We ran RPBE on a C dangling bond (backed by three C, a C on a Si site of the top layer) near the interface of SiO2 on the polar faces of 4H-SiC (model 4) (0.9 Å into the 4H-SiC from interface 1, the Si face, (0001), of 4H-SiC against SiO2, total charge 0, reaction: C-H + NH3 → C-NH2 + H2) (remark: one path at one site in one model; the bonds that change differ from those named; not checked against measurements) and found that its ΔE‡ (forward) is 4.02 eV, its reverse reaction barrier is 2.92 eV and its total-energy change from initial to final state is 1.10 eV. When a regular O atom near the interface of Al2O3 on cation-terminated In0.5Ga0.5As(001) (0.6 Å into the amorphous Al2O3 from interface 1, the upper cation-terminated (001) face of In0.5Ga0.5As against Al2O3, total charge +1, reaction: H in a bond of the channel → H on the interface's O) is calculated with HISS (remark: one path at one site in one model; the bonds that change differ from those named; not checked against measurements), the ΔE‡ (forward) is 0.07 eV, the reverse reaction barrier is 1.05 eV and the total-energy change from initial to final state is -0.98 eV. We ran HSE06 on a regular Si-O bond near the interface of nitrided SiO2 on Si(001) (0.9 Å into the amorphous SiO2 from interface 1, total charge 0, reaction: among the atoms of Si-O + H2O, a step that breaks O-H and forms Si-O and O-H) (remark: one path at one site in one model; a more direct path may be much lower; a higher saddle may be missing; the reactants have a lower arrangement; not checked against measurements) and found that its ΔE‡ (forward) is 2.14 eV. We ran RPBE on a Si dangling bond (backed by two Si and one O) near the interface of HfO2 on Si(001) (0.4 Å into the Si from interface 1, the upper (001) face of Si against HfO2, total charge 0, reaction: Si• + HCl → Si-Cl + H) (remark: one path at one site in one model; the released atom ends up bonded, not free; the start was held apart, and is no minimum; a doubtful saddle; no saddle lies above both ends; the climb out of an intermediate well exceeds this barrier; more than one step, with one saddle converged; not checked against measurements) and found that its ΔE‡ (forward) is 0.00 eV. We ran RPBE on near-interface V_O, monoclinic HfO2(001) on amorphous SiO2 (6.0 Å into the amorphous SiO2 from interface 1, total charge 0, reaction: Si-Si + HF → Si-F + H-Si) (remark: one path at one site in one model; not checked against measurements) and found that its ΔE‡ (forward) is 1.79 eV, its reverse reaction barrier is 2.58 eV and its total-energy change from initial to final state is -0.79 eV. When a Si dangling bond (backed by three Si, a centre of the Pb family) near the interface of SiO2 on Si0.75Ge0.25(110) strained to Si (0.7 Å into the Si0.75Ge0.25 from interface 2, total charge 0, reaction: Si-H → H in one of that atom's back bonds) is calculated with HSE06 (remark: one path at one site in one model; this method missed its lab check), the ΔE‡ (forward) is 1.99 eV. We ran HSE06 on a Ge dangling bond bonded to two Si atoms and one Ge atom near the interface between SiO2 and fully relaxed Si0.5Ge0.5(001) (1.4 Å into the Si0.5Ge0.5 from interface 1, total charge 0, reaction: Ge-H + H2O → Ge-OH + H2) (remark: one path at one site in one model; not checked against measurements) and found that its ΔE‡ (forward) is 1.66 eV, its reverse reaction barrier is 1.16 eV and its total-energy change from initial to final state is 0.50 eV.